{"compound": "CrMo2Ti3N6", "space_group": "P3m1", "system": "at the lattice parameters of Hf3Mo2CrN6", "method": "PW91", "DOS within ~0.4 eV of EF [states/eV per atom]": 0.499, "spin polarisation of the electronic states near the Fermi level [%]": 3.84, "maximum spin magnetic moment on a single atom [μ_B]": 2.231}
{"compound": "Cd2ZnN2", "space_group": "I4/mmm", "system": "+1.5% uniaxial strain along [110], other dimensions held", "method": "DFT-PBEsol", "DOS within ~0.2 eV of EF [states/eV per atom]": 0.097, "E_strained − E_unstrained [meV atom⁻¹]": 1.400, "uniaxial stress (tension positive) [GPa]": 2.108}
{"compound": "Fe4RbKAs4", "space_group": "Cmmm", "method": "SevenNet-l3i5 (machine-learned potential)", "formation energy [eV/atom]": -0.33}
{"compound": "RuCoNi", "space_group": "I4mm", "system": "on the lattice of FeCoNi", "method": "DFT-PBE", "DOS at EF [states/eV per atom]": 1.231, "average electron speed at the Fermi level [10⁵ m/s]": 3.461, "spin polarisation of the electronic states near the Fermi level [%]": -6.82, "maximum spin magnetic moment on a single atom [μ_B]": 1.114}